Calculated properties

We ran r2SCAN on hexagonal Ca6NiSb2 (10-10) (P-62m) (14.2-Å-thick slab) and found that its surface energy is 0.56 J/m2.

When a film, in (10-10) orientation, of CaMgAu2 (thickness t ≈ 9 Å (ordered-cell indices), Cu substitution at the outermost Au sites) is calculated with HSE06, the work function is 3.05 eV.

When orthorhombic TiSi (100) (Cmmm) (5.4-Å-thick slab) is calculated with r2SCAN, the mean distance to the nearest neighbour is 2.659 Å, the distance between the film's outermost nuclei is 3.731 Å and the shortest distance between two atoms is 2.653 Å.

We ran HSE06 on orthorhombic La5P4As (010) (Immm) (12.0-Å-thick slab) and found that its calculated band gap is 0.17 eV.

When Sc4RhPd3 (P4/mmm) is calculated with r2SCAN+SOC, the density of states within about 0.2 eV of the Fermi level is 0.533 states/eV per atom.

We ran PBEsol+DMFT on ZrCo2P2 (I4/mmm) and found that its largest lasting moment of a d shell in the paramagnet is 0.274 μB, its largest instantaneous moment of a d shell is 1.341 μB and its mass enhancement of the quasiparticles is 1.450.

When germanium incorporated on the cadmium sublattice (GeCd) in zinc-blende CdTe (substitution level 1/16) is calculated with SevenNet-l3i5 (machine-learned potential), the substitution energy is 1.29 eV.

When Hg2Zn5S6Se (Cm) is calculated with r2SCAN, the formation energy is -0.75 eV/atom.

We ran r2SCAN on zinc incorporated on the aluminum sublattice (ZnAl) (site 1 of 2) in monoclinic Sc4Al3N7 (C2/m) (substitution level 1/9) and found that its calculated widest gap near the Fermi level is 1.240 eV and its calculated gap between filled and empty levels is 0.000 eV.

We ran r2SCAN on Sr substituting for Ba in Ba2ZnAl7 (P-4m2) (1 in 8) and found that its lattice constant a is 4.521 Å, its lattice constant c is 11.34 Å, its mean distance from the doped site to its 16 nearest neighbours is 3.530 Å and its change in volume per atom is -0.813 %.

When the (11-20) surface of Ca2SnTe3 (P-3m1) (11.1 Å film) is calculated with PBEsol, the calculated smallest direct gap is 0.754 eV.

We ran GAM on hexagonal TaMo2CN2 (11-20) (P-6m2) (8.7-Å-thick slab) and found that its density of states within about 0.2 eV of the Fermi level is 0.439 states/eV per atom.

We ran HSE06 on orthorhombic Pd5Ag3 (110) (Fmmm) (6.8-Å-thick slab) (remark: doubtful) and found that its density of states within about 0.2 eV of the Fermi level is 0.373 states/eV per atom.

When a neutral O interstitial in Ti5Ta2Pd (Fmm2) (32-atom cell, from the pure elements) is calculated with r2SCAN, the formation energy is -5.54 eV.

We ran PET-OMat-S (machine-learned potential) on tetragonal Rb2CuAuBr6 (I4/mmm) and found that its formation energy is -1.02 eV/atom.

When monoclinic SrGaTaO5 (C2/c) is calculated with PBEsol, the formation energy is -2.75 eV/atom.

We ran r2SCAN on a neutral Sb vacancy in Ga2Al2P3Sb (P3m1) (32-atom cell) (remark: doubtful: the moment doesn't fit the electron count, so bands are partly filled on this k-mesh) and found that its net spin moment of the cell is 0.556 μB and its largest spin moment on one atom is 0.059 μB.

When tetragonal Y3CuAg2 (P4/mmm) is calculated with r2SCAN+D3(BJ), the volume is 22.3 Å³/atom.

When orthorhombic K2AuSb (Cmcm) is calculated with GW (G0W0 from r2SCAN), the calculated widest gap near the Fermi level is 1.522 eV and the calculated gap between filled and empty levels is 1.522 eV.

When Re substituting for Ti in Ti3Se4 (P63/m) (1 in 12) is calculated with rev-vdW-DF2, the density of states within about 0.4 eV of the Fermi level is 0.631 states/eV per atom.

We ran HSE12 on triclinic Ag3AuHg2O8 (P-1) and found that its calculated band gap is 2.24 eV.

We ran SevenNet-l3i5 (machine-learned potential) on orthorhombic Mg2LaPd (Cmcm) and found that its volume is 23.9 Å³/atom.

When tetragonal Zr2TiAu (P4/mmm) is calculated with BEEF-vdW, the density of states within about 0.2 eV of the Fermi level is 0.903 states/eV per atom and the mean Fermi velocity is 2.567 10⁵ m/s.

When YbRu2Ge2 (I4/mmm) is calculated with PBEsol+SOC, the density of states within about 0.4 eV of the Fermi level is 0.552 states/eV per atom.